{"formula": "surface decomposition of SiF2I2* to SiFI2* + F* on the Si termination of CoSi2(111)", "xc": "harmonic transition-state theory on rev-vdW-DF2", "remark": "this method missed its lab check on barriers; the path may rise further; only an estimate, as no saddle converged", "log10(kf/s⁻¹) at 200 °C": 2.1, "log10(kf/s⁻¹) at 300 °C": 3.9, "log10(kf/s⁻¹) at 400 °C": 5.2, "lg(k_rev/s⁻¹) at 300 °C, site-normalised, unit coverages": -2.0, "common logarithm of the reaction probability per molecule striking the surface from the gas at 300 °C": -9.4}
{"formula": "the reaction cyclo[CCHCHCHCHCH]* → cyclo[CCCHCHCHCH]* + H* on Ru(0001)", "xc": "harmonic transition-state theory on optB88-vdW//rev-vdW-DF2", "remark": "the same calculation in rev-vdW-DF2 missed its lab check on barriers", "log10(kf/s⁻¹) at 200 °C": 4.4, "log10(kf/s⁻¹) at 300 °C": 6.1, "log10(kf/s⁻¹) at 400 °C": 7.3, "lg(k_rev/s⁻¹) at 300 °C, site-normalised, unit coverages": 7.1}
{"formula": "Al(N(CH3)2)Cl* → Al(N(CH3)2)* + Cl* on the Al/Ir-terminated IrAl(110) surface", "xc": "harmonic transition-state theory on RPBE//rev-vdW-DF2", "log10(kf/s⁻¹) at 200 °C": 6.5, "log10(kf/s⁻¹) at 300 °C": 7.8, "log10(kf/s⁻¹) at 400 °C": 8.7, "lg(k_rev/s⁻¹) at 300 °C, site-normalised, unit coverages": 10.7}
{"formula": "reaction Mo(CH2CHCH2)Cp(CO)2* → Mo(cyclo[CCHCHCHCH])(CH2CHCH2)(CO)2* + H* on Mo(110) precovered with 1.7 CH2CHCH2 per nm²", "case": "1.75 nm² cell", "xc": "harmonic transition-state theory on rev-vdW-DF2", "remark": "this method missed its lab check on clean surfaces' barriers; an adsorbed state may be short-lived; may be too fast, as any rise to the separated fragments isn't counted", "log10(kf/s⁻¹) at 200 °C": 2.2, "log10(kf/s⁻¹) at 300 °C": 4.0, "log10(kf/s⁻¹) at 400 °C": 5.3}
{"formula": "BHBr2(ads) → BBr2(ads) + H(ads) on the W(110) surface", "xc": "harmonic transition-state theory on rev-vdW-DF2", "remark": "this method missed its lab check on barriers", "log10(kf/s⁻¹) at 200 °C": 9.2, "log10(kf/s⁻¹) at 300 °C": 10.0, "log10(kf/s⁻¹) at 400 °C": 10.6, "lg(k_rev/s⁻¹) at 300 °C, site-normalised, unit coverages": 9.9, "common logarithm of the reaction probability per molecule striking the surface from the gas at 300 °C": 0.0}
{"formula": "reaction NiCl2* + Si* → NiCl* + SiCl* on Ni/Si-terminated NiSi(111)", "xc": "harmonic transition-state theory on optB88-vdW//rev-vdW-DF2", "remark": "the same calculation in rev-vdW-DF2 missed its lab check on barriers", "log10 k_fwd (s⁻¹ per site, unit coverages) at 200 °C": 7.5, "log10 k_fwd (s⁻¹ per site, unit coverages) at 300 °C": 8.5, "log10 k_fwd (s⁻¹ per site, unit coverages) at 400 °C": 9.1, "lg(k_rev/s⁻¹) at 300 °C, site-normalised, unit coverages": 5.0}
{"formula": "reaction AlH(Cp)* → AlH* + (Cp)* on Al/Ni-terminated NiAl(110)", "xc": "harmonic transition-state theory on rev-vdW-DF2", "remark": "this method missed its lab check on barriers; the barrier may be too low, as DFT didn't follow the whole path", "log10(kf/s⁻¹) at 200 °C": -0.9, "log10(kf/s⁻¹) at 300 °C": 1.4, "log10(kf/s⁻¹) at 400 °C": 3.0, "lg(k_rev/s⁻¹) at 300 °C, site-normalised, unit coverages": 4.1}
{"formula": "the reaction NHN* → NH* + N* on N/Ti-terminated TiN(100)", "xc": "harmonic transition-state theory on rev-vdW-DF2", "remark": "this method missed its lab check on barriers; a much lower path may exist", "log10(kf/s⁻¹) at 200 °C": -6.3, "log10(kf/s⁻¹) at 300 °C": -2.9, "log10(kf/s⁻¹) at 400 °C": -0.5, "lg(k_rev/s⁻¹) at 300 °C, site-normalised, unit coverages": 1.5}
{"formula": "reaction Ir(chd)* → Ir(cyclo[CH2CHCHCHCHCH])* + H* on Ir(111)", "case": "chd: 1,3-cyclohexadiene", "xc": "harmonic transition-state theory on r²SCAN+rVV10//rev-vdW-DF2", "remark": "the same calculation in rev-vdW-DF2 missed its lab check on barriers", "log10(kf/s⁻¹) at 200 °C": 7.8, "log10(kf/s⁻¹) at 300 °C": 8.7, "log10(kf/s⁻¹) at 400 °C": 9.2, "lg(k_rev/s⁻¹) at 300 °C, site-normalised, unit coverages": 6.4}
{"formula": "surface decomposition of MoBr2* to MoBr* + Br* on the Si termination of tetragonal-phase MoSi2(112)", "xc": "harmonic transition-state theory on optB88-vdW//rev-vdW-DF2", "remark": "the same calculation in rev-vdW-DF2 missed its lab check on barriers", "log10(kf/s⁻¹) at 200 °C": 7.2, "log10(kf/s⁻¹) at 300 °C": 8.2, "log10(kf/s⁻¹) at 400 °C": 8.8, "lg(k_rev/s⁻¹) at 300 °C, site-normalised, unit coverages": 7.1}
{"formula": "the reaction SiH2N(C(CH3)(NCH3))(CH3)* → Me-amd* + SiH2* on Si-terminated IrSi(011) (axes b < a < c)", "case": "Me-amd: N,N'-dimethylacetamidinate", "xc": "harmonic transition-state theory on RPBE//rev-vdW-DF2", "log10(kf/s⁻¹) at 200 °C": 3.5, "log10(kf/s⁻¹) at 300 °C": 5.1, "log10(kf/s⁻¹) at 400 °C": 6.2, "lg(k_rev/s⁻¹) at 300 °C, site-normalised, unit coverages": 2.7}
{"formula": "CH2C(ads) → CHC(ads) + H(ads) on the Pt(111) surface", "xc": "harmonic transition-state theory on optB88-vdW//rev-vdW-DF2", "remark": "the same calculation in rev-vdW-DF2 missed its lab check on barriers", "log10(kf/s⁻¹) at 200 °C": -1.2, "log10(kf/s⁻¹) at 300 °C": 1.4, "log10(kf/s⁻¹) at 400 °C": 3.2, "lg(k_rev/s⁻¹) at 300 °C, site-normalised, unit coverages": 8.0}